Simulation summary

germanium disulfide (space group #122) | HSE06 | calculated widest band gap in the vicinity of the Fermi level: 3.785 eV | calculated highest occupied to lowest unoccupied eigenvalue gap: 3.785 eV [experiment: GeS2 (phase not stated): band gap = 3.4 eV]
chalcopyrite CuGaSe2 (space group I-42d), Hf substituting for Ga, 25% Hf | PBEsol+SOC (remark: doubtful) | net μ_spin per cell: 0.107 μB | highest spin magnetic moment among all atomic sites: 0.036 μB
zinc aluminum selenide(101) (space group #121), 9.7 Å film | BLYP | ionization energy: 5.66 eV
SrCuO2 (space group Cmcm), (100) surface, 8.9 Å film | BEEF-vdW | vacuum work function: 3.25 eV
Pb2CdSe3(10-10) (space group #164), 14.6 Å film | PBEsol | E_surf: 0.43 J/m2
cesium hydride (space group #194) | r²SCAN | unit-cell parameter a: 4.376 Å | unit cell dimension c: 7.606 Å
Sc5CSe4 (space group #87) | r2SCAN-L | DOS within ~0.4 eV of E_F: 0.491 states/eV per atom
IrCoGe2 (space group P4/mmm), (110) surface, 8.2 Å film | r²SCAN (remark: doubtful: it includes the strain energy of another functional's geometry) | E_surf: 0.60 J/m2
Cd5ZnO6(010) (space group #12), 14.7 Å film | r²SCAN | E_surf: 1.37 J/m2
Co2Si (space group Pnma), (110) surface, 5.8 Å film | PBEsol | magnetic moment: 0.54 μB/atom
Sc2Pd3Au4 (space group #12) | LDA | mean atomic volume: 16.0 Å³/atom
La6IrSn2(10-10) (space group #189), 7.3 Å film | vdW-DF-cx | DOS within ~0.2 eV of E_F: 1.082 states/eV per atom
Ru2Si(100) (space group #12), 19.4 Å film | r²SCAN | E_surf: 2.83 J/m2
Zr3O (space group #167), gallium atom occupying a zirconium lattice site (Ga_{Zr}), 1 in 24 | r²SCAN | DOS within ~0.4 eV of E_F: 0.558 states/eV per atom
KNaCd2Sb2(11-20) (space group #164), 7.2 Å film | LDA | DOS within ~0.2 eV of E_F: 0.069 states/eV per atom
Ca2PdAu, slab cut parallel to the (110) plane, about 10 Å thick, with Ba for the outermost Ca | HSE12 | calculated E_g: 0.00 eV
Ca2Pt3CuAl4 (space group #115), neutral calcium-on-platinum antisite defect (Ca_{Pt}) (4-fold site), 30-atom cell | r²SCAN | DOS within ~0.4 eV of E_F: 0.466 states/eV per atom
Fe2Pt2Ni5 (space group #12) | PBEsol | magnetic moment: 1.05 μB/atom
Fe5Co3PtNi(110) (space group #99), 7.7 Å film | HSE06 | calculated E_g: 0.00 eV
SrHBr2 (space group #6) | PBEsol | E_form: -1.72 eV per atom
Co4InS8 (space group #216) | PBEsol+SOC | DOS within ~0.4 eV of E_F: 0.673 states/eV per atom
Pt3In2Sb (space group #63) | PET-MAD-S 1.6 (machine-learned potential) | Voigt–Reuss–Hill shear modulus: 42.15 GPa | E_Hill: 113.6 GPa | ν (Hill average): 0.347 | longitudinal wave speed c_L in a polycrystal: 3.763 km/s | transverse wave speed c_T in a polycrystalline solid: 1.820 km/s | θ_D^el: 223.0 K
CaMgCu4Si2Se6Te2 (space group #8) | HSE06 | calculated E_g: 1.82 eV
magnesium acetylide (space group #136), ruthenium atom occupying a magnesium lattice site (Ru_{Mg}), 25% Ru | r2SCAN+SOC (remark: doubtful: the moment doesn't fit the electron count, so bands are partly filled on this k-mesh) | net μ_spin per cell: 0.804 μB | highest spin magnetic moment among all atomic sites: 0.777 μB | maximum magnitude of the site-projected orbital moment: 0.042 μB
CaLa3Se4 (space group Pm-3m), neutral Se-on-Ca antisite, 32-atom cell, from the pure elements | r²SCAN (remark: doubtful) | energy of formation: 0.81 eV
ScCoAl5 (space group #123), iron atom occupying a cobalt lattice site (Fe_{Co}), 1 in 4 | TM | DOS within ~0.4 eV of E_F: 0.359 states/eV per atom
In3Ga3SSe5 (space group Cm), sheet, 1 layer | HISS (remark: doubtful) | E_vac − E_CBM: 3.86 eV
Zr8Au4Zn3Hg (space group Immm) | PBEsol | DOS within ~0.4 eV of E_F: 0.918 states/eV per atom | formation energy referenced to the I4/mmm phases of Zr2AuZn and Zr2AuHg: 1.919 meV per atom
Rb4Fe2S5 (space group #2) | WC (remark: not the ground state) | DOS within ~0.4 eV of E_F: 0.425 states/eV per atom | spin polarisation in the vicinity of the Fermi level: 27.82 % | highest spin magnetic moment among all atomic sites: 3.019 μB
Ag4SiO4 (space group P42/n), (001) surface, 9.3 Å film | r²SCAN | ionization energy: 6.36 eV
LaPtGa2(100) (space group #63), 8.7 Å film | r2SCAN+SOC | vacuum work function: 3.58 eV
PdCu4Sb (space group #216), neutral palladium-on-antimony antisite defect (Pd_{Sb}), 24-atom cell, from the pure elements | rev-vdW-DF2 (remark: doubtful: it includes the strain energy of another functional's geometry) | energy of formation: -0.51 eV